First-principles data

Calculations on a C atom (in C4H10AlO4; bonded to 3 H and Al) of the adsorbed product of the step O-AlMe(OiPr)* + O3 → O-AlMe(OCMe2-OOOH)* (earlier: AlMe2(OiPr) monomer binds at O-H and loses Me as CH4) on α-cristobalite SiO2(101) with 4.9 single silanols per nm² (coverage 0.61 per nm²) with HSE06 ΔSCF on r2SCAN+rVV10 geometries (remark: its lab check passed, but had no case like this; the product may have lower forms) yield a C 1s core-level binding energy (CLBE, from the surface's pre-adsorption vacuum level, aligned to one measured peak) of 288.97 eV.